First-principles data

Compound	Symmetry	expt.	Theory	Result
Ba2Zn	I4/mmm	-	r²SCAN+rVV10	calculated density 4.44 g/cm^3; cohesive energy 2.19 eV per atom; total density of states (TDOS) at EF 1.07 per eV per atom
LuBi3As4O16	P-4m2	-	r²SCAN	calculated density 6.80 g/cm^3; energy relative to competing phases 23 meV atom⁻¹; cohesive energy 4.53 eV per atom
corundum-type dirhodium trioxide	-	density = 8.2 g/cm³ (hexagonal, 298 K)	r²SCAN	calculated density 7.97 g/cm^3; energy relative to competing phases 7 meV atom⁻¹; cohesive energy 4.77 eV per atom
HgPb2O2I2	C2/m	-	r²SCAN+rVV10	calculated density 8.34 g/cm^3; energy relative to competing phases -36 meV atom⁻¹; cohesive energy 3.13 eV per atom
yttrium oxide fluoride (YOF)	P4222	YOF (phase not stated): density = 5.18 g/cm³	r²SCAN	calculated density 5.20 g/cm^3; energy relative to competing phases 74 meV atom⁻¹; cohesive energy 6.75 eV per atom
ZrHfCa2Sb2	P-4m2	-	r²SCAN	calculated density 6.20 g/cm^3; energy relative to competing phases 50 meV atom⁻¹; cohesive energy 4.41 eV per atom; total density of states (TDOS) at EF 0.28 per eV per atom
InLi3Cs2S4	Ibam	-	r²SCAN	calculated density 3.50 g/cm^3; energy relative to competing phases -38 meV atom⁻¹; cohesive energy 3.44 eV per atom
MgLaSi	P4/nmm	-	r²SCAN	calculated density 4.35 g/cm^3; cohesive energy 4.02 eV per atom; total density of states (TDOS) at EF 0.291 per eV per atom
lithium hexafluorohafnate (Li2HfF6)	P-31m	-	r²SCAN	calculated density 5.21 g/cm^3; energy relative to competing phases -15 meV atom⁻¹; cohesive energy 5.36 eV per atom
Y2TeS2	C2/c	-	r²SCAN+rVV10	calculated density 4.36 g/cm^3; energy relative to competing phases 55 meV atom⁻¹; cohesive energy 5.59 eV per atom
PtEuSi	P213	-	r²SCAN	calculated density 9.42 g/cm^3; energy relative to competing phases -127 meV atom⁻¹; cohesive energy 5.32 eV per atom; total density of states (TDOS) at EF 0.50 per eV per atom
Rh3DyB2	P6/mmm	-	r²SCAN	calculated density 10.45 g/cm^3; energy relative to competing phases -1 meV atom⁻¹; total density of states (TDOS) at EF 0.36 per eV per atom